Simulation summary

compound & functional & remark & transition-state Si–Br bond length for the bond being broken [angstrom] & ν‡ (magnitude of the imaginary frequency, fixed slab) [cm-1] & transition-state net Bader charge of the adsorbate [e] & E_ZPE(TS) − E_ZPE(IS) [eV] \\
\hline
SiBrCl* → SiCl* + Br* step on ZrSi2(021) with Si termination and axes c < a < b & rev-vdW-DF2 & - & 2.82 & 84 & -0.67 & -0.01 \\
SiBr3CH3(ads) → SiBr2CH3(ads) + Br(ads) on tetragonal MoSi2(110) (Mo/Si termination) & rev-vdW-DF2 & further bonds break past the saddle & 4.13 & 42 & -1.01 & -0.01 \\